Simulation summary

DFT (r2SCAN) predicts that O substituting for S in Sc2SbS [R-3m] (1 in 7) has a substitutional energy of -0.31 eV.
MACE-MPA-0 (machine-learned potential) gives an I-on-Se substitution in AgCu8Se6 (silver copper selenide) [R-3] (site fraction 1/12) (remark: doubtful: the cells may differ in a second way, such as a distortion that only some of them made, so their differences needn't come from the stated change) a substitutional energy of -0.12 eV.
DFT (PBEsol) predicts that an Au-on-Ti substitution in γ-CuTi-type TiAg (site fraction 1/16) has a substitutional energy of 0.18 eV.
DFT (r2SCAN) gives a Cd-on-Ta substitution in L12 TaIr3 (site fraction 1/8) (remark: doubtful) a substitutional energy of 3.53 eV.
r2SCAN+SOC gives Bi substituting for Sb in BaSbAs2 [C2/m] (1 in 8) (remark: doubtful: it includes the strain energy of another functional's geometry) a substitutional energy of 0.35 eV.
r2SCAN+D4 predicts that a La-on-Ba substitution in BaN6 (barium nitride) [P21/m] (site fraction 1/4) (remark: doubtful: it includes the strain energy of another functional's geometry) has a substitutional energy of 1.23 eV.
mBEEF predicts that a Mg-on-In substitution in Cs2RbInI4 (cesium rubidium indium iodide) [P2/m] (site fraction 1/4) (remark: doubtful: it includes the strain energy of another functional's geometry) has a substitutional energy of 0.88 eV.
DFT (PBEsol) predicts that a Ce-on-La substitution in intermetallic MgLaYAl [F-43m] (site fraction 1/8) has a substitutional energy of 0.40 eV.
DFT (r2SCAN) predicts that a Cl-on-C substitution (4-fold site) in Al8C3N4 [R-3m] (site fraction 1/12) has a substitutional energy of 2.01 eV.
DFT (r2SCAN) gives Ti substituting for Ca in CaPd6Bi [P4/mmm] (1 in 4) (remark: doubtful) a substitutional energy of -0.44 eV.
r2SCAN+SOC gives a Hf-on-Y substitution in Y2ScTe2 (yttrium scandium telluride) [P4/mbm] (site fraction 1/12) a substitutional energy of 1.73 eV.
hybrid DFT (HSE06) gives a Pb-on-Ta substitution in D022 TaAl3 [I4/mmm] (site fraction 1/9) a substitutional energy of 4.90 eV.